Calculated properties

* TiCu2Ga (Fm-3m, #225), Zn-for-Cu substitution, site fraction 1/16: GGA-PBEsol energy of substitution 0.5 eV
* LaYNi4Sn2 (P-6m2, #187), Fe-for-Ni substitution (next to 1 La, 4 Ni, 3 Sn and 3 Y), site fraction 1/16: GGA-PBEsol (remark: doubtful) maximum local spin moment 0.678 μ_B
* ScRhPtIn (1 0 0) (I-4m2, #119), 6.4 Å thick film: r²SCAN N(E) within ~0.2 eV of EF 0.516 states/eV per atom
* Ge2BiSb3Te8 (Cm), neutral Te vacancy (site 7 of 8), 42-atom cell: r²SCAN+rVV10 average outward displacement of the defect's nearest neighbors -0.179 angstrom, largest displacement of a host atom 0.712 angstrom
* Co3Al3Si (R-3m, #166), As-for-Si substitution, site fraction 1/4: LDA N(E) within ~0.4 eV of EF 0.629 states/eV per atom, maximum local spin moment 0.001 μ_B
* Mg2ZnN2 (1 0 0) (I4/mmm, #139), 4.7 Å thick film: r²SCAN surface energy σ 1.9 J/m^2
* InSiTe3 (P-31m, #162), ultrathin sheet, layer number N = 1: LDA E_vac − E_CBM 4.6 eV
* RhAg2Zn5 (1 0 0) (I4/mmm, #139), 7.8 Å thick film: HSE calculated band gap 0.0 eV
* delafossite CuAlO2 (R-3m, #166), Ru-for-Al substitution, site fraction 1/7: r²SCAN+D3(BJ) net magnetic moment of the simulation cell (spin only) 1 μ_B, maximum local spin moment 0.690 μ_B
* L12 CoPt3, Zn-for-Co substitution, site fraction 1/8: SOGGA (remark: doubtful) net magnetic moment of the simulation cell (spin only) 19.8 μ_B
* Sc4Pd2AgIn (10-10) (R-3m, #166), 6.8 Å thick film: r²SCAN surface energy σ 1.3 J/m^2
* Ni2Au3CuSn6 (11-20) (P-31m, #162), 10.7 Å thick film: r²SCAN (remark: doubtful) N(E) within ~0.2 eV of EF 0.519 states/eV per atom